Simulation summary

Zn3Al (P4/mmm) by DFT (r2SCAN) → ΔH_f 0.0 eV atom⁻¹
Au8AlGe2 (No. 71) by DFT (r2SCAN) → ΔH_f 0.0 eV atom⁻¹